Computed values

Formula; Case; Theory; Remark; Reaction energy of the ligand's uptake [eV]
α-AlF3(01-12) at the hexacoordinated surface site; reaction Al* + NMe3(g) → Al(NMe3)* at a top Al atom (originally bonded to 6 F), surface unit cell of 1.92 nm²; ωB97M-V//r²SCAN+rVV10; "not checked against measurements; a state may be metastable"; -1.72
(100) face of β-ZrF4; reaction Zr(OH)3* + F* + H2O(g) → Zr(OH)4* + HF(g) at a top Zr atom (originally bonded to 6 F), surface unit cell of 1.54 nm²; rev-vdW-DF2//r²SCAN+rVV10; not checked against measurements; 0.45
fluorinated α-Al2O3 (0001) surface with an F coverage of 10.2 nm⁻²; reaction Al(NMe2)2* + F* + Ga(NMe2)3(g) → Al(NMe2)3* + GaF(NMe2)2(g) at a top Al atom (originally bonded to 3 F and 3 O), rebuilt surface, 1.37 nm² simulation cell; r²SCAN+rVV10; "not checked against measurements; a state may be metastable; the surface has many rebuilt forms, and lower ones may exist"; 0.93
5-fold site on the GaF3(01-12) surface; reaction Ga* + DME(g) → Ga(DME)* (DME = 1,2-dimethoxyethane) at a top Ga atom (originally bonded to 5 F), surface unit cell of 2.01 nm²; RPBE//r²SCAN+rVV10; not checked against measurements; 0.17
a-HfOF2; reaction Hf(PMe3)* + PMe3(g) → Hf(PMe3)2* at a top Hf atom (originally bonded to 6 F), surface unit cell of 1.39 nm²; rev-vdW-DF2//r²SCAN+rVV10; "not checked against measurements; a state may be metastable; one site of one small amorphous model"; -0.86
β-ZrF4(100); reaction Zr* + PEt3(g) → Zr(PEt3)* at a top Zr atom (originally bonded to 6 F), 1.54 nm² cell; ωB97M-V//r²SCAN+rVV10; not checked against measurements; -1.83
ScF3(100) at its fivefold site; reaction Sc(OiPr)2* + F* + iPrOH(g) → Sc(OiPr)3* + HF(g) at a top Sc atom (originally bonded to 5 F), 1.62 nm² cell; RPBE//r²SCAN+rVV10; "not checked against measurements; a state may be metastable; includes a rearrangement of the surface"; 1.67
fluorinated monoclinic HfO2(-111) surface at a F coverage of 18.3 nm⁻²; "reaction Hf* + F* + CH3COOH(g) → Hf(CH3COO)* + HF(g) at a top Hf atom (originally bonded to 6 F; already out on the surface, 6.3 Å from its lattice site), rebuilt surface, 1.31 nm² simulation cell"; ωB97M-V//r²SCAN+rVV10; "not checked against measurements; the surface has many rebuilt forms, and lower ones may exist; the surface is metastable, as it has a lower form"; -0.68
fluorinated rutile SnO2(110), with 9.3 F per nm²; reaction Sn(CF3COO)3* + F* + CF3COOH(g) → Sn(CF3COO)4* + HF(g) at a top Sn atom (originally bonded to 5 O and 1 F), 1.29 nm² cell; RPBE//r²SCAN+rVV10; "not checked against measurements; a state may be metastable; sensitive to the slab's thickness"; 1.33